{"compound": "Ir4SnSb3 (001)", "space_group": "Pmmn", "method": "RPBE", "remark": "on (001), next to Ir", "Ea(CH4(g) dissociative adsorption, RPBE) [eV]": 1.61, "ETS for CH4 dissociation in RPBE [eV]": 1.61, "DFT-RPBE energy of side-by-side CH4 dissociation products [eV]": 1.37}
{"compound": "Nb2Mo3Ni7P11S2 (0001)", "space_group": "P3m1", "method": "RPBE", "remark": "on the first side of (0001), nearest to S", "Ea(CH4(g) dissociative adsorption, RPBE) [eV]": 3.27, "ETS for CH4 dissociation in RPBE [eV]": 3.27}